First-principles data

AsFLaRh (P4/nmm, tetragonal), (101)-oriented surface, film thickness 10.9 Å / LDA (remark: doubtful: it includes the strain energy of another functional's geometry) / E_surf: 1.3 J/m^2
In2Ir2Sr (I4/mmm, tetragonal), (100)-oriented surface, film thickness 4.5 Å / HSE06 (remark: doubtful: it includes the strain energy of another functional's geometry) / E_surf: 1.0 J/m^2
Cu2Sc2Sn (Cmmm, orthorhombic), (110)-oriented surface, film thickness 11.9 Å / HSE06 (remark: doubtful: it includes the strain energy of another functional's geometry) / E_surf: 1.5 J/m^2
CV3 (Cmcm, orthorhombic), (110)-oriented surface, film thickness 8.4 Å / optB88-vdW (remark: doubtful: it includes the strain energy of another functional's geometry) / E_surf: 3.5 J/m^2
Sc5Se4S (Immm), (010) surface, 10.7 Å film / PET-MAD-S 1.6 (machine-learned potential) / E_surf: 0.4 J/m^2
B2TiW (Pmc21, orthorhombic), (010)-oriented surface, film thickness 4.5 Å / BLYP (remark: doubtful: it includes the strain energy of another functional's geometry) / E_surf: 2.9 J/m^2
Au5GaSr (I-4m2, tetragonal), (100)-oriented surface, film thickness 10.7 Å / HSE06 (remark: doubtful: it includes the strain energy of another functional's geometry) / E_surf: 0.8 J/m^2
AgLaZn2 (Fm-3m, cubic), (110)-oriented surface, film thickness 7.2 Å / r2SCAN+SOC / E_surf: 0.9 J/m^2